Formula & Space group & Functional & Formation energy referenced to the C2/c phases of Ba$_2$ZnO$_3$ and Ba$_2$HgO$_3$ [meV/atom] \\
\hline
ordered Ba$_2$Zn$_{0.5}$Hg$_{0.5}$O$_3$ & Cc, monoclinic & DFT (r2SCAN) & 9.422 \\